Computed values

When a Sn–vacancy defect pair (SnGa–VIn) in InGaZnO4 in P2/m (with its cations ordered, on the In site with 6 O neighbours at a mean 2.19 Å, net spin 2 μB at charge 0 and 1 μB at charge -1) is calculated with DD-r²SCAN (remark: one charge is never the lowest (negative U); the same atoms are lower as another defect; from an extrapolated curve; such barriers missed their lab check, and real ones can be far lower), the classical barrier for electron capture at charge state 0 (configuration-coordinate diagram) is 0.21 eV and the classical barrier for hole capture at charge state -1 (configuration-coordinate diagram) is 0.08 eV. When aluminum-site bismuth in α-aluminium oxide (spin magnetic moments of 1 and 0 μB in charge states -1 and -2, respectively) is calculated with DFT-r2SCAN (remark: such barriers missed their lab check, and real ones can be far lower), the classical barrier for electron capture at charge state -1 (configuration-coordinate diagram) is 0.14 eV and the Marcus-theory energy barrier to electron capture, initial charge -1 is 0.13 eV.